Computed values

Compound	Case	Method	Remark	Fermi level above the amorphous Si3N4 VBM at which charge states -1 and -2 have equal formation energy [eV]
C on Si's site near the interface of SiO2 on Si3N4	1.8 Å into the amorphous SiO2 from interface 2, at a site bonded to 1 N + 3 O	r²SCAN	one site in one model; a metastable level in HSE06; includes a wider rearrangement of the stack; its depth differs with its charge; the same calculation in HSE06 missed its lab check	2.01